Calculated properties

V_C near the interface in SiO2/4H-SiC model 3, with SiO2 on both polar faces, in 4H-SiC at a depth of 6.4 Å from its Si-face (0001) interface with SiO2 (no. 1), 4 Si in the site's first shell; hybrid DFT (HSE06) (remark: one site in one model; this method missed its lab check); position of the -1/-2 charge transition level relative to the valence-band maximum of 4H-SiC: 2.83 eV; EC − ε(-1/-2) of 4H-SiC: 0.30 eV; Et − Ev (-1/-2), a-SiO2: 5.27 eV; conduction band minimum of amorphous SiO2 minus the (-1/-2) charge transition level: 2.21 eV
CH4 on the (100) surface of iridium; optB88-vdW//rev-vdW-DF2 (remark: the same calculation in rev-vdW-DF2 missed its lab check); adsorption energy, with more negative values meaning stronger binding: -0.18 eV
amorphous Al2O3 with 7.2 OH/nm², band of the bend of OH bonded to three Al (the lower in wavenumber of 2 such; one mode per cell) at the reacting site before the step O-H* + HfCl4 → O-HfCl3* + HCl, 1.1 nm² per periodic cell; DFT-PBEsol (remark: not checked against measurements; one small patch, and a learned potential made the glass; other bonds also changed, which the equation doesn't show; rough, from few k-points); integrated IR absorption intensity per cell, summed over both in-plane polarisations: 470 km/mol
F_O in amorphous Ga-Zn oxide (Ga:Zn = 1:1), mean value over the sites; HSE06 (relaxed in HSE06) (remark: a learned potential made the glass; not checked against measurements; some of its traps are shallow in r2SCAN, and may ionise in a larger cell); Ec − ε(+/-): -0.19 eV
CdTe, Cu at the Cd position (CuCd), ground-state configuration in each charge state; DFT (r2SCAN) (remark: not checked against measurements); ε(0/-) − Ev: 0.22 eV; pressure dependence of the (0/-1) level above EV, d(ET − EV)/dP: -10 meV/GPa; rate of change with pressure of EC − ET for the (0/-1) level: 89 meV/GPa [measured: CdTe (F-43m): defect level above the valence band 0.146 eV (for Cu, acceptor)]
Ir at the coincidence boundary between Mo (001) and TiN (001), 0.79 nm² of interface per solute atom, surface cell ratio 8:9, relative rotation 45°, residual TiN strain -0.7% / -0.7%; DFT (r2SCAN) (remark: not checked against measurements; an idealized interface, with no sites tried inside the TiN; may not be fully relaxed); solute segregation energy to the free Mo fracture surface relative to a substitutional site in bulk Mo (negative if bound): -1.27 eV
reaction Ru(acac)2(CO)2* → Ru(acac)(CO)2* + acac* on Ru(0001) precovered with 3.8 NH per nm², 1.59 nm² cell, acac: acetylacetonate; r2SCAN+rVV10//rev-vdW-DF2 (remark: the same calculation in rev-vdW-DF2 missed its lab check on clean surfaces' barriers; DFT didn't follow the whole path; the clean surface's value is doubtful); change in apparent activation energy relative to the clean surface, both measured from the gas phase: 0.82 eV
amorphous In-Ga-Zn oxide (In:Ga:Zn = 1:2:1), O atom (bonded to 2 In and 2 Zn; 3.04 Å from the defect) at an O vacancy with one H 3.5 Å away (charge -1; as H on metal; the missing O was bonded to 1 In and 2 Ga; the metals nearest to the vacant site are In at 1.5 Å, Ga at 1.7 Å, In at 2.6 Å, Ga at 2.9 Å and Ga at 3.2 Å); LAK on r2SCAN geometries (remark: such values missed their lab check; a learned potential made the glass; metals trap two of the electrons, and in HSE06 such forms are almost never as stable as charge +1; the sign means little, as η is near 1); ¹⁷O quadrupole coupling constant (C_Q): -1.64 MHz
interstitial H in amorphous In-Si-O with an In/Si atomic ratio of 5/1, mean value over the sites; hybrid DFT (HSE06) (remark: a learned potential made the glass; not checked against measurements); lowest single-hop barrier for proton transfer to another O, charge +1: 0.70 eV
trigonal Pt2Al3 (P-3m1), freestanding 1.03-nm-diameter nanowire oriented along the [10-10] direction, 38-atom Al22Pt16 repeat unit; PBEsol on rescaled r2SCAN geometries (remark: not checked against measurements); energy per atom relative to the bulk crystal at 0 K (excess atoms referenced to Pt metal): 0.693 eV/atom; E_excess/A_nominal at 0 K (surplus atoms vs. metallic Pt): 1.80 J/m^2
amorphous SiO2 with 1.4 free OH per nm², etch step (*O)3SiF + HF(g) + NH3(g) → (*O)2SiF2 + *OH + NH3(g) (HF breaking the Si-O back bond, with NH3 as the proton's relay), at the Si that starts bonded to F at 1.58, O at 1.63, O at 1.63 and O at 1.65 Å, whose 1.65 Å bond breaks, 1.45 nm² cell; r2SCAN+rVV10 (remark: one patch of a glass that a learned potential made; one site of one small amorphous model; the saddle covers only a later part of the step; the surface is metastable, as it has a lower form; so low a frequency is only rough); lower bound on the imaginary frequency of the transition state: 154 1/cm
near-interface Ga dangling bond (three N neighbours) with an extra H, HfO2 on GaN(0001), 0.7 Å into the GaN from its (0001) gallium-face interface with HfO2 (interface 1); hybrid DFT (HSE06) (remark: one site in one model; shallow levels aren't counted; a lower structure may be missing; a form with H as a separate proton is probably lower); lowest-energy charge state over the entire GaN bandgap: 0.00 e